First-principles data

r2SCAN+rVV10 predicts that CrLiSe$_2$(11$\bar{2}$0) surface (R$\bar{3}$m) (14.6 Å thick film) has an ionisation energy of 5.06 eV.

DFT-r2SCAN gives the neutral K vacancy in InKH (R$\bar{3}$m) (24 atoms per supercell) (remark: doubtful: the moment doesn't fit the electron count, so bands are partly filled on this k-mesh) a calculated energy gap between occupied and unoccupied states of 0.000 eV.

DFT-PBEsol predicts that a (0001) film of Rh2Ni3 (about 10 Å thick ({111} on the underlying cubic axes)) has a net magnetic moment μ of 0.73 Bohr magnetons per atom.

r2SCAN+SOC gives Hf substituting for Y (14-fold site) in Y4RuPt3 (P4/mmm) (1 in 16) a DOS within ~0.4 eV of E$_F$ of 0.436 states/eV per atom.

DFT-HSE06 predicts that RuZr$_5$(100) surface (C2/m) (10.2 Å thick film) has an E$_{vac}$ − E$_F$ of 3.30 eV.

DFT-r2SCAN predicts that RuCrNb$_2$(110) surface (P4/mmm) (6.6 Å thick film) has a net magnetic moment μ of 0.41 Bohr magnetons per atom.

DFT-r2SCAN predicts that Al$_4$AsSb$_3$ (P3m1) has a m$_h$* (harmonic average over directions) of 0.255 m₀.

MACE-MPA-0 (machine-learned potential) gives CdK$_2$GeSe$_4$ (I$\bar{4}$2m) a single-crystal elastic constant C11 of 26.57 GPa, a single-crystal elastic constant C12 of 13.45 GPa, a single-crystal elastic constant C13 of 7.96 GPa, a single-crystal elastic constant C33 of 65.66 GPa and a single-crystal elastic constant C44 of -0.61 GPa.